Computed values

ordered Hg$_{0.4}$Cd$_{0.6}$S$_{0.4}$Te$_{0.6}$ (space group Imm2, #44), same cell size and shape as Hg$_{2}$Zn$_{3}$S$_{2}$Te$_{3}$ by DFT-r2SCAN => average distance from each atom to its closest neighbor 2.564 angstrom, mean distance between the cadmium site and the 4 closest atoms 2.583 angstrom
AgW$_{2}$Ta$_{2}$ (space group I4/mmm, #139), same cell size and shape as Ta$_{2}$W$_{2}$Ru by DFT-r2SCAN => average distance from each atom to its closest neighbor 2.747 angstrom, mean distance between the silver site and the 8 closest atoms 2.794 angstrom
orthorhombic BaSrZnAs₂ (space group Cmc2₁), with the lattice vectors of BaSrZnP₂ by DFT-r2SCAN => average distance from each atom to its closest neighbor 2.774 angstrom, d$_{avg}$ (As site to first-shell neighbours) 2.932 angstrom
CoPdCu2N (space group P4/mmm), -4.5% biaxial strain in the (001) plane, other dimensions held by DFT-r2SCAN => average distance from each atom to its closest neighbor 2.009 angstrom, d$_{min}$(N–first shell) 1.843 angstrom, longest center-to-vertex distance in the N coordination polyhedron 1.868 angstrom
half-Heusler CoTiSb (space group F$\bar{4}$3m, #216), (001) biaxial strain, ε$_{∥}$ = +1.5%, ε$_{⊥}$ = 0 by DFT-PBEsol => average distance from each atom to its closest neighbor 2.544 angstrom, d$_{min}$(Ti–first shell) 2.544 angstrom, longest center-to-vertex distance in the Ti coordination polyhedron 2.544 angstrom
Mg$_{4}$RbPAs$_{2}$ (space group P4/mmm, #123), same cell size and shape as CsMg$_{4}$PAs$_{2}$ by DFT-r2SCAN => average distance from each atom to its closest neighbor 2.784 angstrom, mean distance between the rubidium site and the 20 closest atoms 4.188 angstrom
AuAgBr6 (space group R-3) by DFT-HSE06 => average distance from each atom to its closest neighbor 2.548 angstrom, a-axis length 6.771 angstrom, c-axis lattice parameter 17.93 angstrom, mean distance between the bromine site and the 2 closest atoms 2.667 angstrom
B$_{2}$NP (space group Pmn2$_{1}$, #31), +1.8% shear, axes [100] and [010] by DFT-PBEsol => average distance from each atom to its closest neighbor 1.671 angstrom, d$_{min}$(P–first shell) 1.862 angstrom, longest center-to-vertex distance in the P coordination polyhedron 1.964 angstrom